First-principles data

amorphous ternary oxide containing indium and gallium in a mole ratio of 2 to 1, In atom (bonded to 6 O; 2.54 Å from the defect) at interstitial H (charge -1; as a hydroxyl; nearest metals In at 2.5 Å, Ga at 2.7 Å, In at 2.8 Å, In at 2.8 Å and Ga at 2.9 Å) by r2SCAN (remark: such values missed their lab check, which had only other elements; a learned potential made the glass; it may ionize in a larger cell; metals trap two of the electrons, and in HSE06 such forms are almost never as stable as charge +1; includes a lasting rearrangement of the glass) -> C_Q (e²qQ/h) of ¹¹⁵In 123 MHz, electric field gradient asymmetry parameter 0.81
amorphous In2O3, In atom (with a share of the trapped electrons; neighbours O at 2.15, 2.23, 2.26, 2.29 and 2.33 Å; nearest metal In at 3.05 Å; 2.22 Å from the defect) at an O vacancy holding one H (charge -1; as H on metal; the missing O was bonded to 4 In; nearest metals In at 1.9 Å, In at 2.2 Å, In at 2.4 Å, In at 2.4 Å and In at 3.4 Å) by HSE06 on r2SCAN geometries (remark: such values missed their lab check, which had only other elements; a learned potential made the glass; it may ionize in a larger cell; metals trap two of the electrons, and in HSE06 such forms are almost never as stable as charge +1; includes a lasting rearrangement of the glass; the sign means little, as η is near 1) -> C_Q (e²qQ/h) of ¹¹⁵In 159 MHz, electric field gradient asymmetry parameter 0.87
amorphous ternary oxide containing indium and zinc in a mole ratio of 5 to 1, In atom (bonded to 6 O; 3.09 Å from the defect) at interstitial H (charge +1; as a hydroxyl; nearest metals In at 2.6 Å, In at 2.6 Å, In at 2.6 Å, In at 2.8 Å and Zn at 2.8 Å) by r2SCAN (remark: such values missed their lab check, which had only other elements; a learned potential made the glass; includes a lasting rearrangement of the glass) -> C_Q (e²qQ/h) of ¹¹⁵In -151 MHz, electric field gradient asymmetry parameter 0.47
amorphous ternary oxide containing indium and gallium in a mole ratio of 3 to 1, In atom (bonded to 6 O; 3.83 Å from the defect) at an O vacancy (charge +2; the missing O was bonded to 2 In and 1 Ga; nearest metals Ga at 2.3 Å, In at 2.5 Å, In at 2.5 Å, Ga at 2.6 Å and In at 2.9 Å) by LAK on r2SCAN geometries (remark: such values missed their lab check, which had only other elements; a learned potential made the glass) -> C_Q (e²qQ/h) of ¹¹⁵In 71 MHz
amorphous In-Zn oxide (In:Zn = 1:2), In atom (bonded to 4 O and 1 H; to 5 O without the defect; 1.91 Å from the defect) at an O vacancy holding one H (charge -1; as H on metal; the missing O was bonded to 2 In and 2 Zn; nearest metals Zn at 1.9 Å, In at 1.9 Å, Zn at 2.4 Å, In at 2.6 Å and Zn at 3.0 Å) by HSE06 on r2SCAN geometries (remark: such values missed their lab check, which had only other elements; a learned potential made the glass; it may ionize in a larger cell; metals trap two of the electrons, and in HSE06 such forms are almost never as stable as charge +1; the sign means little, as η is near 1) -> C_Q (e²qQ/h) of ¹¹⁵In 156 MHz
amorphous ternary oxide containing indium and zinc in a mole ratio of 2 to 1, In atom (bonded to 6 O; 3.29 Å from the defect) at an O vacancy (charge +2; the missing O was bonded to 3 In and 1 Zn; nearest metals Zn at 2.0 Å, In at 2.4 Å, In at 2.5 Å, In at 2.6 Å and In at 3.3 Å) by r2SCAN (remark: such values missed their lab check, which had only other elements; a learned potential made the glass) -> C_Q (e²qQ/h) of ¹¹⁵In -95 MHz, electric field gradient asymmetry parameter 0.63
amorphous ternary oxide containing indium and zinc in a mole ratio of 1 to 5, In atom (bonded to 5 O; to 6 O without the defect; 2.56 Å from the defect) at an O vacancy (charge +2; the missing O was bonded to 1 In and 3 Zn; nearest metals Zn at 2.0 Å, Zn at 2.2 Å, Zn at 2.5 Å, In at 2.6 Å and In at 3.3 Å) by HSE06 on r2SCAN geometries (remark: such values missed their lab check, which had only other elements; a learned potential made the glass; the sign means little, as η is near 1) -> C_Q (e²qQ/h) of ¹¹⁵In -160 MHz
amorphous ternary oxide containing indium and gallium in a mole ratio of 1 to 1, In atom (bonded to 6 O; 3.02 Å from the defect) at an O vacancy holding one H (charge -1; as H on metal; the missing O was bonded to 3 In and 1 Ga; nearest metals Ga at 1.5 Å, In at 2.4 Å, In at 2.4 Å, In at 2.5 Å and Ga at 3.6 Å) by LAK on r2SCAN geometries (remark: such values missed their lab check, which had only other elements; a learned potential made the glass; it may ionize in a larger cell; metals trap two of the electrons, and in HSE06 such forms are almost never as stable as charge +1) -> C_Q (e²qQ/h) of ¹¹⁵In 204 MHz
amorphous In-Ga-Zn-O (In:Ga:Zn = 1:4:1), In atom (bonded to 5 O; 3.58 Å from the defect) at interstitial H (charge -1; as H on metal; nearest metals Ga at 1.7 Å, Ga at 1.8 Å, Ga at 2.7 Å, Ga at 2.9 Å and Zn at 3.2 Å) by r2SCAN (remark: such values missed their lab check, which had only other elements; a learned potential made the glass; usually not the lowest form at this charge) -> C_Q (e²qQ/h) of ¹¹⁵In 273 MHz, electric field gradient asymmetry parameter 0.48
amorphous In-Ga-Zn-O (In:Ga:Zn = 5:1:3), In atom (bonded to 6 O; 3.44 Å from the defect) at an O vacancy holding one H (charge -1; as H on metal; the missing O was bonded to 3 In and 1 Zn; nearest metals In at 1.6 Å, In at 2.0 Å, Zn at 2.1 Å, In at 2.7 Å and In at 3.4 Å) by LAK on r2SCAN geometries (remark: such values missed their lab check, which had only other elements; a learned potential made the glass; it may ionize in a larger cell; metals trap two of the electrons, and in HSE06 such forms are almost never as stable as charge +1) -> C_Q (e²qQ/h) of ¹¹⁵In -191 MHz
amorphous In-Ga-Zn oxide (In:Ga:Zn = 1:3:6), In atom (with a share of the trapped electrons; neighbours O at 2.12, 2.42 and 2.55 Å; H at 1.90 Å; nearest metal Ga at 2.74 Å; 1.69 Å from the defect) at an O vacancy with one H 2.4 Å away (charge -1; as H on metal; the missing O was bonded to 2 In, 1 Ga and 1 Zn; the metals nearest to the vacant site are In at 1.7 Å, Ga at 1.9 Å, Zn at 2.3 Å, In at 2.6 Å and Zn at 3.4 Å) by r2SCAN (remark: such values missed their lab check, which had only other elements; a learned potential made the glass; it may ionize in a larger cell; metals trap two of the electrons, and in HSE06 such forms are almost never as stable as charge +1; the sign means little, as η is near 1) -> C_Q (e²qQ/h) of ¹¹⁵In -329 MHz, electric field gradient asymmetry parameter 0.94
amorphous In-Ga-Zn oxide (In:Ga:Zn = 2:3:1), In atom (bonded to 6 O; 3.97 Å from the defect) at an O vacancy with one H 4.2 Å away (charge -1; as H on metal; the missing O was bonded to 2 In and 2 Ga; the metals nearest to the vacant site are In at 1.6 Å, Zn at 1.8 Å, Ga at 1.9 Å, Ga at 3.1 Å and Ga at 3.6 Å) by r2SCAN (remark: such values missed their lab check, which had only other elements; a learned potential made the glass; it may ionize in a larger cell; metals trap two of the electrons, and in HSE06 such forms are almost never as stable as charge +1) -> C_Q (e²qQ/h) of ¹¹⁵In -216 MHz, electric field gradient asymmetry parameter 0.74
amorphous ternary oxide containing indium and gallium in a mole ratio of 1 to 2, In atom (bonded to 6 O; 2.82 Å from the defect) at interstitial H (charge -1; as H on metal; nearest metals Ga at 1.6 Å, Ga at 2.2 Å, Ga at 2.6 Å, In at 2.8 Å and Ga at 3.1 Å) by LAK on r2SCAN geometries (remark: such values missed their lab check, which had only other elements; a learned potential made the glass; usually not the lowest form at this charge) -> C_Q (e²qQ/h) of ¹¹⁵In 135 MHz
amorphous In-Ga-Zn oxide (In:Ga:Zn = 4:1:1), In atom (bonded to 6 O at 2.12 to 2.31 Å), defect-free, quenched sample 6 by r2SCAN (remark: such values missed their lab check, which had only other elements; a learned potential made the glass) -> C_Q (e²qQ/h) of ¹¹⁵In 141 MHz, electric field gradient asymmetry parameter 0.51
amorphous In-Ga-Zn oxide (In:Ga:Zn = 2:1:3), In atom (bonded to 6 O; 3.38 Å from the defect) at an O vacancy holding two H (charge +2; as one H on metal and a hydroxyl; the missing O was bonded to 3 In and 1 Zn; nearest metals In at 2.0 Å, Zn at 2.3 Å, In at 2.4 Å, In at 2.8 Å and Zn at 2.8 Å) by r2SCAN (remark: such values missed their lab check, which had only other elements; a learned potential made the glass) -> C_Q (e²qQ/h) of ¹¹⁵In -232 MHz, electric field gradient asymmetry parameter 0.42
amorphous In-Ga-Zn-O (In:Ga:Zn = 3:1:1), In atom (bonded to 5 O; 2.50 Å from the defect) at an O vacancy with one H 2.8 Å away (charge -1; as H on metal; the missing O was bonded to 3 In and 1 Ga; the metals nearest to the vacant site are Ga at 1.4 Å, In at 2.0 Å, In at 2.5 Å, In at 3.6 Å and Ga at 3.9 Å) by r2SCAN (remark: such values missed their lab check, which had only other elements; a learned potential made the glass; metals trap two of the electrons, and in HSE06 such forms are almost never as stable as charge +1) -> C_Q (e²qQ/h) of ¹¹⁵In -212 MHz, electric field gradient asymmetry parameter 0.24